DFT results

With r2SCAN, we obtain for Pb₄IF₇ [Cmcm] a nearest neighbours (Pb–F) of 2.26 Å and a nearest neighbours (Pb–I) of 3.56 Å.
With r2SCAN, we obtain for Y₂HfO₅ [Cmcm] a nearest neighbours (Hf–O) of 2.02 Å and a nearest neighbours (Y–O) of 2.18 Å.
Calculations on orthorhombic Li₂NiO₂ with r²SCAN+U yield a nearest neighbours (Ni–O) of 1.88 Å and a nearest neighbours (Li–O) of 1.94 Å.
With r2SCAN, we obtain for Y2O2Se [P-3m1] a nearest neighbours (Y–O) of 2.27 Å and a nearest neighbours (Y–Se) of 2.97 Å.